Calculations on RhCp(CO) adsorbed on Rh(100) with rev-vdW-DF2 (remark: this method missed its lab check; a ligand is bound by another atom than usual; an adsorbate's ring lies on the surface, and has nearly left its metal) yield an E$_{form}$ using solid Rh and CH$_{4}$, H$_{2}$O and H$_{2}$ gases as references of 5.02 eV.